DFT results

Crystal; Symmetry; Case; Method; net spin magnetic moment per cell [Bohr magnetons]; Highest spin moment of any atom [Bohr magnetons]
scheelite-type CaMoO4; I41/a; Pd substituting for Ca, 1 in 4; TM; 2; 1.352